Simulation summary

BH$_3$(ads) → BH$_2$(ads) + H(ads) on Rh(211) at a B precoverage of 10.3 nm⁻², supercell area of 1.07 nm² by rev-vdW-DF2 => breaking B-H bond distance at the TS 1.61 angstrom, TS imaginary mode frequency with a frozen slab (absolute value) 394 cm⁻¹, net charge on the adsorbate at the saddle point (Bader partitioning) -0.12 e, zero-point vibrational energy correction to the forward reaction barrier -0.06 eV